Calculated properties

With r²SCAN, we obtain for trigonal Lu3Sb2S (space group P-3m1) a room-temperature resistivity of 39.5 μΩ·cm.